At the DFT (LDA) level, Sn substituting for In (next to 4 Sb) in In2Ga4AsSb5 (space group Pm) (1 in 4) shows a density of electronic states g(E) within roughly 0.4 eV on either side of the Fermi level of 0.133 states/eV per atom.